HSE06+SOC predicts that electrons in orthorhombic Mg$_7$Ba$_6$F$_{26}$ [Immm] has a highest power factor over relaxation time (300 K) of 2.9 ×10¹⁰ W/(m K² s), a highest power factor over relaxation time (600 K) of 8.0 ×10¹⁰ W/(m K² s) and a highest power factor over relaxation time (900 K) of 14 ×10¹⁰ W/(m K² s).
r²SCAN gives tetragonal Pd$_2$YO$_4$ [I4$_1$/a] a rms displacement at 298 K (Y, c) of 0.067 Å, a rms displacement at 298 K (Y, perpendicular to c) of 0.072 Å, a rms displacement at 298 K (Pd, c) of 0.055 Å, a rms displacement at 298 K (Pd, perpendicular to c) of 0.070 Å, a rms displacement at 298 K (O, c) of 0.068 Å and a rms displacement at 298 K (O, perpendicular to c) of 0.081 Å.
r²SCAN gives C14 zirconium dialuminide [P6$_3$/mmc] an electron phonon coupling lambda of 0.14, a three lowest branches share of lambda of 10 %, a superconducting temperature of 0.00 K, a superconducting temperature anisotropic of 0.00 K, a Sommerfeld coefficient with phonon enhancement of 2.9 mJ/(K² mol of formula units) and a states of both spins at Fermi level of 0.36 per eV per atom. As measured, it has a superconducting temperature of 0.3 K.
r2SCAN+SOC gives holes in orthorhombic CdSiN$_2$ [Pna2$_1$] a highest power factor over relaxation time (300 K) of 14 ×10¹⁰ W/(m K² s), a highest power factor over relaxation time (600 K) of 38 ×10¹⁰ W/(m K² s) and a highest power factor over relaxation time (900 K) of 55 ×10¹⁰ W/(m K² s).